## H$_2$O adsorbed on Ru(0001) already carrying 3.9 O adatoms per square nanometre, 1.02 nm² surface supercell
optB88-vdW//rev-vdW-DF2 results
remark: the same calculation in rev-vdW-DF2 missed its lab check on clean surfaces
adsorption energy (negative if bound): -0.86 eV
change in adsorption energy from the clean surface (positive if weaker): -0.25 eV

## CH$_3$ on a (2×2)-O overlayer at fcc hollows on Ir(111), θ_O = 1/4 ML, molecular adsorbate, areal density 0.98 nm⁻²
r2SCAN+rVV10 results
remark: not checked against measurements
adsorption energy (negative if bound): -2.27 eV

## Ta(NMe2)5 adsorbed on β-Si3N4(0001) with 6.0 F and 6.0 NH per nm², molecular adsorbate, areal density 0.67 nm⁻²
HSE06-D3//r2SCAN+rVV10 results
remark: not checked against measurements
adsorption energy (negative if bound): -0.79 eV

## Cl$_2$ adsorbed on the amorphous HfO$_2$ surface carrying 6.7 OH per square nanometre, molecular adsorbate, areal density 0.84 nm⁻²
HSE06-D3//r2SCAN+rVV10 results
remark: not checked against measurements; one small patch, and a learned potential made the glass
adsorption energy (negative if bound): -0.59 eV